Simulation summary

Compound	Symmetry	Case	Functional	Result
CsRbBiF6	P-31c, trigonal	-	r²SCAN	volume per atom 24.5 Å³/atom
P-42m AgIn5Se8(001) on I4mm Pb2ZrTiO6(110) [perovskite (100)]	-	-	r²SCAN+rVV10	interfacial dipole shift -0.34 eV
Mg8RuIr2	Immm	-	r²SCAN	Ir quadrupolar coupling magnitude 330 MHz; highest nuclear quadrupole resonance frequency of iridium 169 MHz
CaPtAuAl5	Imm2, orthorhombic	197Au Mössbauer spectrum	r²SCAN	Mössbauer quadrupole splitting of gold 0.55 mm/s; Vzz(Au) 4.82 ×10²¹ V/m²; quadrupole asymmetry parameter for gold 0.70